First-principles data

| Compound | Symmetry | Case | Functional | Remark | Result |
|---|---|---|---|---|---|
| RbFeS₂O₈ | P3̄, No. 147 | neutral oxygen vacancy (4-fold site), 36-atom cell | PBEsol+DMFT | not the ground state | max. long-lived d moment (PM state) 4.727 μ_B; largest instantaneous d-shell magnetic moment 4.753 μ_B |
| MgCd₅Te₆ | R3, No. 146 | manganese atom occupying a cadmium lattice site (site 1 of 3), 1 in 10 | PBEsol+DMFT | - | max. long-lived d moment (PM state) 4.825 μ_B; largest instantaneous d-shell magnetic moment 4.843 μ_B |
| Hf₂TiV₂S₁₀ | P3̄m1, No. 164 | - | PBEsol+DMFT | - | max. long-lived d moment (PM state) 0.832 μ_B; largest instantaneous d-shell magnetic moment 1.900 μ_B |
| ZrNiCu₄ | F4̄3m, No. 216 | vanadium atom occupying a zirconium lattice site, 25% V | PBEsol+DMFT | - | max. long-lived d moment (PM state) 1.423 μ_B; largest instantaneous d-shell magnetic moment 2.466 μ_B |
| FeCo14Ge | P4/mmm | - | PBEsol+DMFT | - | max. long-lived d moment (PM state) 1.730 μ_B; largest instantaneous d-shell magnetic moment 2.339 μ_B |
| V2CoOs | P4/mmm | - | PBEsol+DMFT | - | max. long-lived d moment (PM state) 0.996 μ_B; largest instantaneous d-shell magnetic moment 1.862 μ_B |
| Fe₂GaAl | P4/mmm, No. 123 | neutral antisite aluminum on the iron sublattice, 32-atom cell | PBEsol+DMFT | - | max. long-lived d moment (PM state) 0.791 μ_B; largest instantaneous d-shell magnetic moment 1.777 μ_B |
| WMoSTe₃ | P2₁/m, No. 11 | - | PBEsol+DMFT | - | max. long-lived d moment (PM state) 0.000 μ_B; largest instantaneous d-shell magnetic moment 1.769 μ_B |
| Ni₂Mo₃O₈ | P6₃mc, No. 186 | - | PBEsol+DMFT | - | max. long-lived d moment (PM state) 1.899 μ_B; largest instantaneous d-shell magnetic moment 1.934 μ_B |
| Mo₅CuAl₂ | P4̄m2, No. 115 | - | PBEsol+DMFT | - | max. long-lived d moment (PM state) 0.123 μ_B; largest instantaneous d-shell magnetic moment 1.808 μ_B |
| NiAl2O4 | Fd-3m | - | PBEsol+DMFT | - | max. long-lived d moment (PM state) 1.905 μ_B; largest instantaneous d-shell magnetic moment 1.930 μ_B |
| Ti₃VC₂N₂ | C2/m, No. 12 | (0 1 0) surface plane, 4.5 Å film | PBEsol+DMFT | - | max. long-lived d moment (PM state) 0.160 μ_B; largest instantaneous d-shell magnetic moment 1.740 μ_B; ratio of the quasiparticle effective mass to the band mass 1.169 |